- HfNbS$_4$, sheet: DFT-LDA work function 5.60 eV